Calculated properties

[r²SCAN+rVV10] rhombohedral GeBi2Po4 (space group R-3m): mean electron effective mass = 0.10 electron masses
[r²SCAN shifted to the HSE06 gap] LiYNiGe (space group F-43m): direct absorption at 589 nm = 60 per μm, efficiency of an ideal solar cell 0.5 μm thick by direct absorption = 17.4 %
[r2SCAN] AgAu4Zn2 (space group I4/mmm): states at Fermi level with spin-orbit coupling = 0.30 per eV per atom
[r2SCAN] cubic Y6Sn2ON (space group Fm-3m): volume = 22 Å³ per atom
[r2SCAN] orthorhombic Zr2Mo3Si4 (space group Pnma): mean Bader charge (Zr) = 1.48 e, mean Bader charge (Mo) = 0.16 e, mean Bader charge (Si) = -0.86 e
[r²SCAN+U] triclinic TiW3(PO4)6 (space group P1): largest spin moment within a sphere = 0.93 μB
[r2SCAN] tetragonal CaIrPdGe2 (space group I-4m2): shear modulus = 38.5 GPa, Young's modulus = 103 GPa, Poisson ratio = 0.34, density = 8.80 g/cm³, hydrostatic bulk modulus = 106 GPa, universal anisotropy index = 0.94
[r²SCAN+rVV10] KMnAs (space group P4/nmm): hole mass (in the ab plane) = 0.49 m_e